{"formula": "Mg2TiIn4", "sg": "I4/mmm", "xc": "isotropic Eliashberg theory in PBEsol", "isotropic Eliashberg Tc [K]": 0.0}
{"formula": "rock salt dysprosium monoselenide", "xc": "isotropic Eliashberg theory in PBEsol", "isotropic Eliashberg Tc [K]": 3.1}